First-principles data

* the gas-phase dissociation RuCpH → RuCp + H: CCSD(T)//ωB97X-D3(BJ) (remark: not checked against measurements; some of this molecule's thresholds have a large triples correction) bond dissociation energy at 0 K 3.29 eV
* reaction CHF=CH(g) → C2H2(g) + F(g), parent molecule: 2-fluorovinyl radical: ωB97M-V//ωB97X-D3(BJ) (remark: not checked against measurements) bond dissociation energy at 0 K 1.97 eV
* vapor-phase elimination of atomic H from GaH2(OH2) to give GaH(OH2): ωB97M-V//ωB97X-D3(BJ) (remark: not checked against measurements) bond dissociation energy at 0 K 1.73 eV
* Al + SiH3O dissociation channel of the isolated Al(OSiH3) molecule: CCSD(T)//ωB97X-D3(BJ) (remark: not checked against measurements) bond dissociation energy at 0 K 5.99 eV
* gas-phase dissociation SiMeBr2 → SiBr2 + CH3: r2SCAN-D4//ωB97X-D3(BJ) (remark: not checked against measurements) bond dissociation energy at 0 K 2.12 eV
* the gas-phase dissociation Mo(CO)3(PF3) → Mo(CO)2(PF3) + CO: ωB97M-V//ωB97X-D3(BJ) (remark: not checked against measurements) bond dissociation energy at 0 K 1.46 eV
* vapor-phase elimination of atomic Cl from MoF3Cl2 to give MoF3Cl: PBE0-D3(BJ)//ωB97X-D3(BJ) (remark: not checked against measurements) bond dissociation energy at 0 K 2.44 eV
* the gas-phase dissociation Si(O)Me2 → Si(O)Me + CH3: r2SCAN-D4//ωB97X-D3(BJ) (remark: not checked against measurements) bond dissociation energy at 0 K 3.34 eV
* cleavage of the MoO2(NH2)–NH2 bond in gas-phase MoO2(NH2)2: r2SCAN-D4//ωB97X-D3(BJ) (remark: not checked against measurements) bond dissociation energy at 0 K 3.75 eV
* the gas-phase dissociation MoO2(NH2) → MoO2 + NH2: r2SCAN-D4//ωB97X-D3(BJ) (remark: not checked against measurements) bond dissociation energy at 0 K 4.12 eV
* In + CF3 dissociation channel of the isolated In(CF3) molecule: B2GP-PLYP-D3(BJ)//ωB97X-D3(BJ) (remark: not checked against measurements) bond dissociation energy at 0 K 2.43 eV
* the gas-phase dissociation Zn(OH)(iPr-amd) → Zn(OH) + iPr-amd, iPr-amd: N,N'-diisopropylacetamidinato: r2SCAN-D4//ωB97X-D3(BJ) (remark: not checked against measurements) bond dissociation energy at 0 K 3.53 eV
* gas-phase dissociation ReO2(OMe) → ReO2 + OCH3: CCSD(T)//ωB97X-D3(BJ) (remark: not checked against measurements; some of this molecule's thresholds have a large triples correction) bond dissociation energy at 0 K 4.89 eV
* vapor-phase elimination of atomic F from SnF(OH) to give Sn(OH): B2GP-PLYP-D3(BJ)//ωB97X-D3(BJ) (remark: not checked against measurements) bond dissociation energy at 0 K 5.30 eV
* vapor-phase elimination of atomic H from PH2I to give PHI: ωB97M-V//ωB97X-D3(BJ) (remark: not checked against measurements) bond dissociation energy at 0 K 3.28 eV
* gas-phase dissociation Ru(CO)3(py) → Ru(CO)2(py) + CO, py: pyridine: ωB97M-V//ωB97X-D3(BJ) (remark: not checked against measurements) bond dissociation energy at 0 K 1.55 eV
* vapor-phase elimination of atomic I from NbI4 to give NbI3: B2GP-PLYP-D3(BJ)//ωB97X-D3(BJ) (remark: not checked against measurements) bond dissociation energy at 0 K 3.13 eV
* gas-phase dissociation TiCl2(NEtMe) → TiCl2 + NEtMe: r2SCAN-D4//ωB97X-D3(BJ) (remark: not checked against measurements) bond dissociation energy at 0 K 3.47 eV
* Be + OH dissociation channel of the isolated Be(OH) molecule: B2GP-PLYP-D3(BJ)//ωB97X-D3(BJ) (remark: not checked against measurements) bond dissociation energy at 0 K 4.65 eV
* the gas-phase dissociation ZnCl(iPr-amd) → ZnCl + iPr-amd, iPr-amd: N,N'-diisopropylacetamidinato: ωB97M-V//ωB97X-D3(BJ) (remark: not checked against measurements) bond dissociation energy at 0 K 3.80 eV
* the gas-phase dissociation GaMe2Cl → GaMe2 + Cl: CCSD(T)//ωB97X-D3(BJ) (remark: not checked against measurements) bond dissociation energy at 0 K 4.73 eV
* gas-phase dissociation Ge(OMe)3 → Ge(OMe)2 + OCH3: r2SCAN-D4//ωB97X-D3(BJ) (remark: not checked against measurements) bond dissociation energy at 0 K 1.51 eV
* gas-phase dissociation GeMe2(SiH3) → GeMe(SiH3) + CH3: CCSD(T)//ωB97X-D3(BJ) (remark: not checked against measurements) bond dissociation energy at 0 K 2.25 eV
* gas-phase dissociation SiMe(NH2) → SiMe + NH2: r2SCAN-D4//ωB97X-D3(BJ) (remark: not checked against measurements) bond dissociation energy at 0 K 4.32 eV
* cleavage of the BCl2–SiCl3 bond in gas-phase B(SiCl3)Cl2: ωB97M-V//ωB97X-D3(BJ) (remark: not checked against measurements) bond dissociation energy at 0 K 3.82 eV
* gas-phase dissociation MoOCl(NEt2) → MoO(NEt2) + Cl: r2SCAN-D4//ωB97X-D3(BJ) (remark: not checked against measurements; a ground state's spin is unsure) bond dissociation energy at 0 K 4.46 eV
* the gas-phase dissociation MoCl5(NCO) → MoCl5 + NCO: PBE0-D3(BJ)//ωB97X-D3(BJ) (remark: not checked against measurements) bond dissociation energy at 0 K 1.67 eV
* gas-phase dissociation SiCpF2 → SiF2 + Cp: r2SCAN-D4//ωB97X-D3(BJ) (remark: not checked against measurements) bond dissociation energy at 0 K 1.20 eV
* gas-phase dissociation Me-amd → CH3NCCH3 + NMe, parent molecule: the neutral radical of the N,N'-dimethylacetamidinato ligand: PBE0-D3(BJ)//ωB97X-D3(BJ) (remark: not checked against measurements) bond dissociation energy at 0 K 3.43 eV
* the gas-phase dissociation MeSH → CH2SH + H, parent molecule: methanethiol: ωB97M-V//ωB97X-D3(BJ) (remark: not checked against measurements) bond dissociation energy at 0 K 4.01 eV
* vapor-phase elimination of atomic O from ReO3(NH2) to give ReO2(NH2): r2SCAN-D4//ωB97X-D3(BJ) (remark: not checked against measurements) bond dissociation energy at 0 K 6.27 eV
* the gas-phase dissociation (CF3)2CHOH → CF3CH(O)CF3 + H, parent molecule: hexafluoroisopropanol: ωB97M-V//ωB97X-D3(BJ) (remark: not checked against measurements) bond dissociation energy at 0 K 4.62 eV